compound & symmetry & functional & remark & result & observed \\
\hline
ordered CsMg$_{0.5}$Zn$_{0.5}$F$_{3}$ & Fm$\bar{3}$m & DFT-PBEsol & - & average electronic part of the relative permittivity 2.640; n$_{avg}$ (long-wavelength limit, mean over directions) 1.625; birefringence (n$_{e}$ − n$_{o}$) 0.000 & - \\
SrTeO$_{3}$ & P2$_{1}$/m & DFT-PBEsol & - & average electronic part of the relative permittivity 4.693; n$_{avg}$ (long-wavelength limit, mean over directions) 2.166 & - \\
cubic RbMgF$_{3}$ & - & DFT-PBEsol & - & average electronic part of the relative permittivity 2.199; n$_{avg}$ (long-wavelength limit, mean over directions) 1.483; birefringence (n$_{e}$ − n$_{o}$) 0.000 & - \\
Sc4AlInN6 & C2/m & DFT-PBEsol & - & average electronic part of the relative permittivity 9.200; n$_{avg}$ (long-wavelength limit, mean over directions) 3.033 & - \\
ordered Cd$_{0.25}$Mg$_{0.5}$Zn$_{0.25}$Te & Pm & DFT-PBEsol & - & average electronic part of the relative permittivity 6.959; n$_{avg}$ (long-wavelength limit, mean over directions) 2.638 & - \\
SrTe$_{2}$O$_{6}$ & Cmcm & DFT-PBEsol & - & average electronic part of the relative permittivity 4.642; n$_{avg}$ (long-wavelength limit, mean over directions) 2.154 & - \\
AuNaF$_{4}$ & I4/mcm & DFT-PBEsol & - & average electronic part of the relative permittivity 2.547; n$_{avg}$ (long-wavelength limit, mean over directions) 1.596; birefringence (n$_{e}$ − n$_{o}$) 0.043 & - \\
GaS & Pnnm & DFT-PBEsol & - & average electronic part of the relative permittivity 8.830; n$_{avg}$ (long-wavelength limit, mean over directions) 2.972 & GaS (P63/mmc): refractive index = 2.715 (at 633 nm); GaS (hexagonal, P63/mmc): electronic permittivity = 6.7 (in the basal plane) \\
Sn3Ge2SiN8 & Pm & DFT-PBEsol & doubtful & average electronic part of the relative permittivity 5.722; n$_{avg}$ (long-wavelength limit, mean over directions) 2.392 & - \\
Al$_{2}$InAs$_{3}$ & I$\bar{4}$m2 & DFT-PBEsol & doubtful & average electronic part of the relative permittivity 11.10; n$_{avg}$ (long-wavelength limit, mean over directions) 3.332 & - \\
ordered Li$_{2}$Si$_{0.5}$Ge$_{0.5}$O$_{3}$ & Cm & DFT-PBEsol & - & average electronic part of the relative permittivity 2.884; n$_{avg}$ (long-wavelength limit, mean over directions) 1.698 & - \\
ZnSiN$_{2}$ & R$\bar{3}$m & DFT-PBEsol & - & average electronic part of the relative permittivity 6.738; n$_{avg}$ (long-wavelength limit, mean over directions) 2.596; birefringence (n$_{e}$ − n$_{o}$) 0.160 & ZnSiN2 (Pna21): refractive index = 2.205 (film, at 676.4 nm, along c, TE max guided mode, assumed to be n_z) \\
In$_{2}$CdSe$_{4}$ & P$\bar{4}$2m & DFT-PBE & doubtful & average electronic part of the relative permittivity 7.680; n$_{avg}$ (long-wavelength limit, mean over directions) 2.771 & - \\
WSeS & Cm & PBE+D3(BJ) & - & average electronic part of the relative permittivity 12.51; n$_{avg}$ (long-wavelength limit, mean over directions) 3.537 & - \\
Li$_{4}$SiO$_{4}$ & Cmcm & DFT-PBE & - & average electronic part of the relative permittivity 2.738; n$_{avg}$ (long-wavelength limit, mean over directions) 1.655 & Li4SiO4 (orthorhombic): refractive index = 1.6 (at 589 nm, single value) \\
NaLi3H4 & Pm-3m & r2SCAN+D3(BJ)-ATM & - & average electronic part of the relative permittivity 3.467 & - \\